Simulation summary

| Compound | Case | Theory | Remark | Result |
|---|---|---|---|---|
| rutile TiO2 with 1 Ta for Ti and 1 N for O in 8 formula units | lowest arrangement found, stress-free, space group Cm, the ideal rutile cell's axes a ≤ b | LDA | not checked against measurements; undoped rutile TiO2 comes out much too soft; includes local shifts around the defects | average polar shift of Ti in the a direction 0.005 Å; mean Ti polar displacement along the b axis 0.005 Å; mean Ti polar displacement along the c axis 0.004 Å; P_ion (formal charges) 2.2 μC/cm² |
| anatase TiO2 with 1 La for Ti and 1 Cl for O in 8 formula units | lowest arrangement found, stress-free, space group Cm, the ideal anatase cell's axes a ≤ b | LDA | not checked against measurements; the anatase cell is partly reconstructed; its symmetry isn't settled; includes local shifts around the defects | average polar shift of Ti in the a direction 0.000 Å; mean Ti polar displacement along the b axis 0.091 Å; mean Ti polar displacement along the c axis 0.078 Å; P_ion (formal charges) 26.7 μC/cm² |
| BaTiO3 perovskite | (110) film clamped to the lattice of SrRuO3, space group Amm2, pseudocubic axes a ≤ b | GGA-PBEsol | not checked against measurements | average polar shift of Ti in the a direction 0.108 Å; mean Ti polar displacement along the b axis 0.108 Å; mean Ti polar displacement along the c axis 0.000 Å |
| rutile-structured TiO2 with Ti-site co-substitution of 1 Ga and 1 Sb per 8-f.u. supercell | stress-free Imm2 phase, lowest-energy configuration sampled, parent rutile axes ordered a ≤ b | r²SCAN+rVV10 | not checked against measurements; undoped rutile TiO2 comes out much too soft; includes local shifts around the defects | average polar shift of Ti in the a direction 0.000 Å; mean Ti polar displacement along the b axis 0.000 Å; mean Ti polar displacement along the c axis 0.044 Å |